| Compound | Theory | Remark | Result |
|---|---|---|---|
| Fm-3m Au(100) on I4/mmm Ba3In2O6(001) | r2SCAN+rVV10 | this method failed a lab check: work of separation | interface separation energy 0.858 J/m^2 |
| orthorhombic MgSiN$_2$(010) on hexagonal AlN(11$\bar{2}$0) | r2SCAN+rVV10 | - | interface separation energy 4.80 J/m^2; shortest interfacial contact distance 1.79 angstrom; interface dipole -0.423 eV |